## tetragonal CuPdSrSb2 (#119)
r2SCAN meta-GGA results
bulk resistivity times mean free path along the axis where the product is largest: 23.2 ×10⁻¹⁶ Ω m²

## orthorhombic Au4Mg4Ca3 (#71)
r2SCAN meta-GGA results
bulk resistivity times mean free path along the axis where the product is largest: 25.1 ×10⁻¹⁶ Ω m²

## LaGa2Al2 (I4/mmm)
r2SCAN meta-GGA results
bulk resistivity times mean free path along the axis where the product is largest: 15.8 ×10⁻¹⁶ Ω m²

## tetragonal Ru5Sc2GeSi2 (#127)
r2SCAN meta-GGA results
bulk resistivity times mean free path along the axis where the product is largest: 28.0 ×10⁻¹⁶ Ω m²

## orthorhombic InCu3 (#59)
r2SCAN meta-GGA results
bulk resistivity times mean free path along the axis where the product is largest: 9.02 ×10⁻¹⁶ Ω m²

## orthorhombic Mo4W3Ta (#47)
r2SCAN meta-GGA results
bulk resistivity times mean free path along the axis where the product is largest: 8.85 ×10⁻¹⁶ Ω m²

## tetragonal IrMo4Nb5 (#123)
r2SCAN meta-GGA results
bulk resistivity times mean free path along the axis where the product is largest: 17.6 ×10⁻¹⁶ Ω m²

## hexagonal FeMn3Nb2 (#194)
r2SCAN meta-GGA results
bulk resistivity times mean free path along the axis where the product is largest: 26.0 ×10⁻¹⁶ Ω m²

## orthorhombic ReCe2C2 (#62)
r2SCAN meta-GGA results
bulk resistivity times mean free path along the axis where the product is largest: 76.0 ×10⁻¹⁶ Ω m²

## orthorhombic Pd5YSi2 (#71)
r2SCAN meta-GGA results
bulk resistivity times mean free path along the axis where the product is largest: 25.3 ×10⁻¹⁶ Ω m²

## orthorhombic Pt5RhMn2 (#55)
r2SCAN meta-GGA results
bulk resistivity times mean free path along the axis where the product is largest: 9.50 ×10⁻¹⁶ Ω m²
current spin polarisation P: 15 %

## orthorhombic ZnMgLa3 (#63)
r2SCAN meta-GGA results
bulk resistivity times mean free path along the axis where the product is largest: 162 ×10⁻¹⁶ Ω m²

## Ag2Al (P21/m)
r2SCAN meta-GGA results
bulk resistivity times mean free path along the axis where the product is largest: 14.3 ×10⁻¹⁶ Ω m²

## trigonal Ni2AgTe3 (#164)
r2SCAN meta-GGA results
bulk resistivity times mean free path along the axis where the product is largest: 87.0 ×10⁻¹⁶ Ω m²

## tetragonal IrRhSrAs2 (#119)
r2SCAN meta-GGA results
bulk resistivity times mean free path along the axis where the product is largest: 17.1 ×10⁻¹⁶ Ω m²

## orthorhombic Al2Au4Y (#62)
r2SCAN meta-GGA results
bulk resistivity times mean free path along the axis where the product is largest: 31.1 ×10⁻¹⁶ Ω m²

## monoclinic Pt6Pd3Ti (#11)
r2SCAN meta-GGA results
bulk resistivity times mean free path along the axis where the product is largest: 16.9 ×10⁻¹⁶ Ω m²

## orthorhombic Pt3Ti (#59)
r2SCAN meta-GGA results
bulk resistivity times mean free path along the axis where the product is largest: 23.9 ×10⁻¹⁶ Ω m²

## triclinic In3La5S (#2)
r2SCAN meta-GGA results
bulk resistivity times mean free path along the axis where the product is largest: 48.0 ×10⁻¹⁶ Ω m²
current spin polarisation P: 4 %

## Hf2Rh (I4/mmm)
r2SCAN meta-GGA results
bulk resistivity times mean free path along the axis where the product is largest: 15.6 ×10⁻¹⁶ Ω m²

## Mg4Pd5In (P4/mmm)
r2SCAN meta-GGA results
bulk resistivity times mean free path along the axis where the product is largest: 11.1 ×10⁻¹⁶ Ω m²

## tetragonal ordered Ni3Sn0.5Ge0.5 (#123)
r2SCAN meta-GGA results
bulk resistivity times mean free path along the axis where the product is largest: 30.5 ×10⁻¹⁶ Ω m²
current spin polarisation P: 7 %

## monoclinic Ga8Zn2Mg (#12)
r2SCAN meta-GGA results
bulk resistivity times mean free path along the axis where the product is largest: 9.26 ×10⁻¹⁶ Ω m²

## monoclinic Au2La6N (#14)
r2SCAN meta-GGA results
bulk resistivity times mean free path along the axis where the product is largest: 41.4 ×10⁻¹⁶ Ω m²
current spin polarisation P: -7 %

## monoclinic Zn4AuAg (#12)
r2SCAN meta-GGA results
bulk resistivity times mean free path along the axis where the product is largest: 10.6 ×10⁻¹⁶ Ω m²

## orthorhombic PbZr2Y (#63)
r2SCAN meta-GGA results
bulk resistivity times mean free path along the axis where the product is largest: 207 ×10⁻¹⁶ Ω m²

## ZrNb3Rh6 (P21/m)
r2SCAN meta-GGA results
bulk resistivity times mean free path along the axis where the product is largest: 26.1 ×10⁻¹⁶ Ω m²

## monoclinic SnCuBaAs2 (#12)
r2SCAN+rVV10 results
bulk resistivity times mean free path along the axis where the product is largest: 57.6 ×10⁻¹⁶ Ω m²

## orthorhombic VPdNiSe4 (#74)
r2SCAN meta-GGA results
bulk resistivity times mean free path along the axis where the product is largest: 35.7 ×10⁻¹⁶ Ω m²
current spin polarisation P: -18 %

## hexagonal Zn3NiNb2 (#194)
r2SCAN meta-GGA results
bulk resistivity times mean free path along the axis where the product is largest: 16.9 ×10⁻¹⁶ Ω m²
current spin polarisation P: 30 %

## orthorhombic AgCu2Sc6 (#71)
r2SCAN meta-GGA results
bulk resistivity times mean free path along the axis where the product is largest: 33.4 ×10⁻¹⁶ Ω m²
current spin polarisation P: -4 %

## HfRhPt4 (C2/m)
r2SCAN meta-GGA results
bulk resistivity times mean free path along the axis where the product is largest: 14.4 ×10⁻¹⁶ Ω m²